{"formula": "NiZr₃O", "sg": "Cmcm, no. 63", "case": "under biaxial strain of +1.5% in the (010) plane, other dimensions fixed", "xc": "PBEsol+DMFT", "largest paramagnetic-state d-shell local moment at long times [μB]": 0.025, "largest instantaneous d-electron local moment [μB]": 1.060, "quasiparticle mass renormalization": 1.059}
{"formula": "PtSSe", "sg": "C2/m", "xc": "r2SCAN+D3(BJ)", "lowest optical phonon frequency at Γ (imaginary shown as negative) [1/cm]": 100.8}
{"formula": "PtBa₂", "sg": "R-3m, no. 166", "xc": "HSEsol", "calculated E_gap [eV]": 0.0}
{"formula": "BiCu₂Ca₂As", "sg": "P-6m2, no. 187", "xc": "PET-OMAD-S (machine-learned potential)", "Voigt–Reuss–Hill shear modulus [GPa]": 33.66, "Young's modulus (Voigt–Reuss–Hill average) [GPa]": 83.89, "elastic modulus C11 [GPa]": 139.1, "elastic modulus C12 [GPa]": 51.10, "elastic modulus C13 [GPa]": 29.40, "elastic modulus C33 [GPa]": 56.28}